Simulation summary

Sc4FeBi [C2/c] | r2SCAN | mean atomic volume: 22.8 Å³/atom
Y3AuC [Pnma] | r2SCAN | total DOS at the Fermi energy calculated with SOC: 0.77 per eV per atom